DFT results

MoN (space group Pnma), Al migration by the vacancy mechanism, on Mo's site, paired with a vacancy of Mo, axes b < c < a
functional: optB86b-vdW on r²SCAN geometries
remark: the same calculation in r2SCAN missed its lab check; the perfect host can distort, which makes this less sure; a structure wasn't relaxed in its final electronic state
activation energy of diffusion at a fixed vacancy concentration: 2.55 eV